{"compound": "Cs₃NpO₄(OH)₂·3H₂O", "space_group": "C2/c", "method": "r2SCAN + SOC", "valence spin splitting [meV]": 0.00, "valence spin splitting coefficient α [eV Å]": 0.00, "conduction spin splitting [meV]": 0.00, "conduction spin splitting coefficient α [eV Å]": 0.00}
{"compound": "InSr₂SbS₅", "space_group": "Cmc2₁", "method": "r2SCAN + SOC", "valence spin splitting [meV]": 2, "conduction spin splitting [meV]": 6}
{"compound": "CeK₂Cl₈", "space_group": "C2/m", "method": "r2SCAN + SOC", "valence spin splitting [meV]": 0.00, "valence spin splitting coefficient α [eV Å]": 0.00, "conduction spin splitting [meV]": 0.00, "conduction spin splitting coefficient α [eV Å]": 0.00}
{"compound": "Na2U2O7", "space_group": "C2/m", "method": "r2SCAN + SOC", "valence spin splitting [meV]": 0.00, "valence spin splitting coefficient α [eV Å]": 0.00, "conduction spin splitting [meV]": 0.00, "conduction spin splitting coefficient α [eV Å]": 0.00}
{"compound": "Cs2PdSeS", "space_group": "Imm2", "method": "r2SCAN + SOC", "valence spin splitting [meV]": 0.00, "valence spin splitting coefficient α [eV Å]": 0.06, "conduction spin splitting [meV]": 46}
{"compound": "NaInBr3", "space_group": "R3", "method": "r2SCAN + SOC", "valence spin splitting [meV]": 8, "conduction spin splitting [meV]": 0.00, "conduction spin splitting coefficient α [eV Å]": 0.07}
{"compound": "Sc₂O₂S", "space_group": "Fddd", "method": "r2SCAN + SOC", "valence spin splitting [meV]": 0.00, "valence spin splitting coefficient α [eV Å]": 0.00, "conduction spin splitting [meV]": 0.00, "conduction spin splitting coefficient α [eV Å]": 0.00}
{"compound": "Ga2PoSe2", "space_group": "I41md", "method": "r2SCAN + SOC", "valence spin splitting [meV]": 5, "valence spin splitting coefficient α [eV Å]": 0.27, "conduction spin splitting [meV]": 37, "conduction spin splitting coefficient α [eV Å]": 0.68}